Simulation summary

[LDA+U] tetragonal YBiV2O8(100) slab (I-4m2, #119), 3.6 Å thick (remark: doubtful: it includes the strain energy of another functional's geometry): surface energy γ = 0.73 J m⁻²